Calculated properties

regular C-C bond with added H and OH near the interface of SiO2 on the polar faces of 4H-SiC (model 4), 1.1 Å into the 4H-SiC from its (0001) silicon-face interface with SiO₂ (interface 1); TASK (remark: one site in one model; a lower structure may be missing; the passivant doesn't stay bonded at the defect; the defect moves or rebonds away from this site; its depth differs with its charge; the same calculation in HSE06 missed its lab check); 0/-1 trap level above the valence band edge of 4H-SiC 1.28 eV; -1/-2 trap level above the valence band edge of 4H-SiC 2.40 eV